[TASK] an O vacancy with added N near the interface of amorphous SiO2 on amorphous InGaZnO4 (model 2), 0.5 Å into the amorphous InGaZnO4 from interface 2 (remark: one site in one model; a metastable level in HSE06; the glass itself may hold the carrier; the same calculation in HSE06 missed its lab check): +1/0 trap level above the valence band edge of amorphous InGaZnO4 = 0.46 eV, 0/-1 trap level above the valence band edge of amorphous InGaZnO4 = 0.35 eV
[HISS] single oxygen vacancy with an added NH unit near the amorphous Al2O3/amorphous InGaZnO4 heterointerface, d_int = 0.2 Å (in a-InGaZnO4, from interface #1) (remark: one site in one model; a metastable level in HSE06; the same calculation in HSE06 missed its lab check): +1/0 trap level above the valence band edge of amorphous InGaZnO4 = 1.68 eV